Computed values

| Formula | Space group | Method | Density of states within about 0.4 eV of the Fermi level [states/eV per atom] | Energy of mixing from Nb and Ta in the Fd-3m structure [meV/atom] |
|---|---|---|---|---|
| ordered Ta0.5Nb0.5 | R-3m, rhombohedral | OFR2 | 0.932 | -26.34 |